First-principles data

Crystal  Space group  Theory  Result
Mg5Cu  No. 123  r²SCAN  plasma frequency 7.18 eV; square root of the mean-square Fermi velocity 10.6 ×10⁵ m/s; electrical resistivity times electron MFP 10.6 ×10⁻¹⁶ Ω m²; minimum plasma frequency 6.88 eV; Drude plasma energy (maximum over directions) 7.33 eV; ρ0λ along the best axis 9.98 ×10⁻¹⁶ Ω m²
La2RhPd3As4  No. 115  r²SCAN  plasma frequency 3.50 eV; square root of the mean-square Fermi velocity 4.74 ×10⁵ m/s; electrical resistivity times electron MFP 20.8 ×10⁻¹⁶ Ω m²; minimum plasma frequency 2.59 eV; Drude plasma energy (maximum over directions) 3.87 eV; ρ0λ along the best axis 16.2 ×10⁻¹⁶ Ω m²
SrRuPdGe2  No. 119  r²SCAN  plasma frequency 3.88 eV; square root of the mean-square Fermi velocity 6.19 ×10⁵ m/s; electrical resistivity times electron MFP 20.8 ×10⁻¹⁶ Ω m²; minimum plasma frequency 3.52 eV; Drude plasma energy (maximum over directions) 4.50 eV; ρ0λ along the best axis 17.4 ×10⁻¹⁶ Ω m²
UPdSn  No. 194  r²SCAN  plasma frequency 2.01 eV; square root of the mean-square Fermi velocity 2.68 ×10⁵ m/s; electrical resistivity times electron MFP 35.5 ×10⁻¹⁶ Ω m²; minimum plasma frequency 1.63 eV; Drude plasma energy (maximum over directions) 2.62 eV; ρ0λ along the best axis 23.0 ×10⁻¹⁶ Ω m²
NiAlGe  No. 129  r²SCAN  plasma frequency 5.23 eV; square root of the mean-square Fermi velocity 6.79 ×10⁵ m/s; electrical resistivity times electron MFP 12.4 ×10⁻¹⁶ Ω m²; minimum plasma frequency 4.04 eV; Drude plasma energy (maximum over directions) 5.73 eV; ρ0λ along the best axis 10.6 ×10⁻¹⁶ Ω m²
Cr6Rh5Pt  No. 71  r²SCAN  plasma frequency 4.66 eV; square root of the mean-square Fermi velocity 3.31 ×10⁵ m/s; electrical resistivity times electron MFP 8.32 ×10⁻¹⁶ Ω m²; minimum plasma frequency 4.50 eV; Drude plasma energy (maximum over directions) 4.77 eV; ρ0λ along the best axis 7.74 ×10⁻¹⁶ Ω m²
Sc6RhSn2  No. 189  r²SCAN  plasma frequency 2.80 eV; square root of the mean-square Fermi velocity 3.23 ×10⁵ m/s; electrical resistivity times electron MFP 22.8 ×10⁻¹⁶ Ω m²; minimum plasma frequency 1.47 eV; Drude plasma energy (maximum over directions) 4.37 eV; ρ0λ along the best axis 9.98 ×10⁻¹⁶ Ω m²
MgCu2Zn6  Immm  r²SCAN  plasma frequency 7.67 eV; square root of the mean-square Fermi velocity 11.2 ×10⁵ m/s; electrical resistivity times electron MFP 9.92 ×10⁻¹⁶ Ω m²; minimum plasma frequency 7.51 eV; Drude plasma energy (maximum over directions) 7.78 eV; ρ0λ along the best axis 9.01 ×10⁻¹⁶ Ω m²
PaHBr2  No. 194  r2SCAN+rVV10  plasma frequency 0.30 eV; square root of the mean-square Fermi velocity 1.36 ×10⁵ m/s; electrical resistivity times electron MFP 814 ×10⁻¹⁶ Ω m²; minimum plasma frequency 0.01 eV; Drude plasma energy (maximum over directions) 0.37 eV; ρ0λ along the best axis 543 ×10⁻¹⁶ Ω m²
Sr4Ag2In  R-3m  r²SCAN  plasma frequency 2.60 eV; square root of the mean-square Fermi velocity 3.87 ×10⁵ m/s; electrical resistivity times electron MFP 30.7 ×10⁻¹⁶ Ω m²; minimum plasma frequency 2.60 eV; Drude plasma energy (maximum over directions) 2.61 eV; ρ0λ along the best axis 28.8 ×10⁻¹⁶ Ω m²
TiMoGaC  No. 187  r²SCAN  plasma frequency 3.45 eV; square root of the mean-square Fermi velocity 3.54 ×10⁵ m/s; electrical resistivity times electron MFP 16.3 ×10⁻¹⁶ Ω m²; minimum plasma frequency 1.96 eV; Drude plasma energy (maximum over directions) 3.99 eV; ρ0λ along the best axis 12.9 ×10⁻¹⁶ Ω m²
Fr2K(CO3)2  No. 12  r²SCAN  plasma frequency 0.34 eV; square root of the mean-square Fermi velocity 0.29 ×10⁵ m/s; electrical resistivity times electron MFP 126 ×10⁻¹⁶ Ω m²; minimum plasma frequency 0.26 eV; Drude plasma energy (maximum over directions) 0.38 eV; ρ0λ along the best axis 108 ×10⁻¹⁶ Ω m²
Nb4VMo5  No. 123  r²SCAN  plasma frequency 7.64 eV; square root of the mean-square Fermi velocity 7.91 ×10⁵ m/s; electrical resistivity times electron MFP 7.08 ×10⁻¹⁶ Ω m²; minimum plasma frequency 7.01 eV; Drude plasma energy (maximum over directions) 7.94 eV; ρ0λ along the best axis 6.54 ×10⁻¹⁶ Ω m²
LaPtAuSn2  No. 129  r²SCAN  plasma frequency 4.89 eV; square root of the mean-square Fermi velocity 7.84 ×10⁵ m/s; electrical resistivity times electron MFP 16.7 ×10⁻¹⁶ Ω m²; minimum plasma frequency 3.95 eV; Drude plasma energy (maximum over directions) 5.30 eV; ρ0λ along the best axis 14.2 ×10⁻¹⁶ Ω m²
Ba2Pd4In3Sn  No. 115  r²SCAN  plasma frequency 4.05 eV; square root of the mean-square Fermi velocity 5.46 ×10⁵ m/s; electrical resistivity times electron MFP 17.2 ×10⁻¹⁶ Ω m²; minimum plasma frequency 2.77 eV; Drude plasma energy (maximum over directions) 4.56 eV; ρ0λ along the best axis 13.5 ×10⁻¹⁶ Ω m²
Ti2Mo2Rh  No. 139  r²SCAN  plasma frequency 3.82 eV; square root of the mean-square Fermi velocity 4.67 ×10⁵ m/s; electrical resistivity times electron MFP 17.9 ×10⁻¹⁶ Ω m²; minimum plasma frequency 2.33 eV; Drude plasma energy (maximum over directions) 4.38 eV; ρ0λ along the best axis 13.4 ×10⁻¹⁶ Ω m²
CaZrP2  R-3m  r²SCAN  plasma frequency 2.04 eV; square root of the mean-square Fermi velocity 5.63 ×10⁵ m/s; electrical resistivity times electron MFP 67.4 ×10⁻¹⁶ Ω m²; minimum plasma frequency 1.77 eV; Drude plasma energy (maximum over directions) 2.17 eV; ρ0λ along the best axis 60.4 ×10⁻¹⁶ Ω m²
Ba6RhN2  No. 12  r2SCAN+rVV10  plasma frequency 1.61 eV; square root of the mean-square Fermi velocity 3.13 ×10⁵ m/s; electrical resistivity times electron MFP 63.0 ×10⁻¹⁶ Ω m²; minimum plasma frequency 1.13 eV; Drude plasma energy (maximum over directions) 2.08 eV; ρ0λ along the best axis 39.1 ×10⁻¹⁶ Ω m²
CoInSn  No. 70  r²SCAN  plasma frequency 3.24 eV; square root of the mean-square Fermi velocity 3.81 ×10⁵ m/s; electrical resistivity times electron MFP 19.2 ×10⁻¹⁶ Ω m²; minimum plasma frequency 3.10 eV; Drude plasma energy (maximum over directions) 3.36 eV; ρ0λ along the best axis 17.9 ×10⁻¹⁶ Ω m²
LaY2ScBi4  No. 10  r2SCAN+rVV10  plasma frequency 1.80 eV; square root of the mean-square Fermi velocity 5.66 ×10⁵ m/s; electrical resistivity times electron MFP 89.4 ×10⁻¹⁶ Ω m²; minimum plasma frequency 1.71 eV; Drude plasma energy (maximum over directions) 1.95 eV; ρ0λ along the best axis 77.1 ×10⁻¹⁶ Ω m²
LuB4  P4/mbm  r²SCAN  plasma frequency 3.47 eV; square root of the mean-square Fermi velocity 7.01 ×10⁵ m/s; electrical resistivity times electron MFP 30.2 ×10⁻¹⁶ Ω m²; minimum plasma frequency 2.99 eV; Drude plasma energy (maximum over directions) 4.27 eV; ρ0λ along the best axis 20.4 ×10⁻¹⁶ Ω m²
La2Pt3AuAl4  No. 115  r²SCAN  plasma frequency 4.46 eV; square root of the mean-square Fermi velocity 4.67 ×10⁵ m/s; electrical resistivity times electron MFP 12.5 ×10⁻¹⁶ Ω m²; minimum plasma frequency 2.98 eV; Drude plasma energy (maximum over directions) 5.04 eV; ρ0λ along the best axis 9.84 ×10⁻¹⁶ Ω m²
Nb3Ga2N  P4132  r²SCAN  plasma frequency 1.79 eV; square root of the mean-square Fermi velocity 2.24 ×10⁵ m/s; electrical resistivity times electron MFP 38.2 ×10⁻¹⁶ Ω m²
ZrNi4Ir  F-43m  r²SCAN  plasma frequency 3.01 eV; square root of the mean-square Fermi velocity 2.50 ×10⁵ m/s; electrical resistivity times electron MFP 14.7 ×10⁻¹⁶ Ω m²; spin polarization of the current 11 %